First-principles data

Ruddlesden-Popper Sr4Ti3O10 with 4 Sr replaced by Ba per 2 formula units, lowest arrangement found, stress-free, space group Fmm2, the ideal Ruddlesden-Popper cell's axes a ≤ b / PBEsol (remark: not checked against measurements; functionals disagree on whether it's polar; the cell is polar, so this may be a frozen ferroelectric's response; includes local shifts around the defects) / P_ionic from formal oxidation states 8.3 μC/cm²
perovskite-type CaTiO3 containing 1 K on Ca sites and 1 Nb on Ti sites per 8 formula units, P1, one SQS, σ_ij = 0, pseudocubic frame with a ≤ b ≤ c / r2SCAN+rVV10 (remark: not checked against measurements; the perovskite cell's tilts and polarity may come from its cation order; the cell is polar, so this may be a frozen ferroelectric's response; includes local shifts around the defects) / P_ionic from formal oxidation states 12.9 μC/cm²
rutile TiO2 with 2 Sc_Ti and 1 V_O per 8-f.u. cell, most stable structure found, monoclinic Cm, (110) film epitaxially constrained to MoO2, axes referred to ideal rutile with a ≤ b / PBEsol (remark: not checked against measurements; for one orientation of the dopants; the film keeps a shear from its dopants' order; undoped rutile TiO2 comes out much too soft; includes local shifts around the defects) / P_ionic from formal oxidation states 4.4 μC/cm²
TiO2 in the rutile structure with C occupying 1 of the Ti sites in 16 formula units, stress-free, space group Cm, the ideal rutile cell's axes a ≤ b / PBEsol (remark: not checked against measurements; the cell is polar, so this may be a frozen ferroelectric's response; undoped rutile TiO2 comes out much too soft; includes local shifts around the defects) / P_ionic from formal oxidation states 22.5 μC/cm²
Y/P co-substituted anatase TiO2 with 1 Y and 1 P on the Ti sublattice per 16 f.u., most favorable arrangement found, cell and ions relaxed, space group Pm, axes referred to ideal anatase, a ≤ b / LDA (remark: not checked against measurements; the cell is polar, so this may be a frozen ferroelectric's response; includes local shifts around the defects) / P_ionic from formal oxidation states 6.3 μC/cm²
rutile TiO2 with 1 In for Ti and 1 Cl for O in 16 formula units, lowest arrangement found, stress-free, space group Cm, the ideal rutile cell's axes a ≤ b / PBEsol (remark: not checked against measurements; the rutile cell can't hold a distortion that may lower it; the cell is polar, so this may be a frozen ferroelectric's response; undoped rutile TiO2 comes out much too soft; includes local shifts around the defects) / P_ionic from formal oxidation states 7.5 μC/cm²
perovskite BaTiO3 supercell of 8 formula units with 2 Ti replaced by In and 1 O removed, most stable configuration found, fully relaxed, P1 symmetry, pseudocubic a ≤ b ≤ c / PBEsol (remark: not checked against measurements; the cell is polar, so this may be a frozen ferroelectric's response; includes local shifts around the defects) / P_ionic from formal oxidation states 14.5 μC/cm²
SrZrO3 in the perovskite structure with 1 Na and 1 F substituting for Sr and O, respectively, per 8 f.u., configuration: lowest-energy found, stress: none, space group: Pm, axes: pseudocubic (a ≤ b ≤ c) / r2SCAN+rVV10 (remark: not checked against measurements; the cell is polar, so this may be a frozen ferroelectric's response; includes local shifts around the defects) / P_ionic from formal oxidation states 2.8 μC/cm²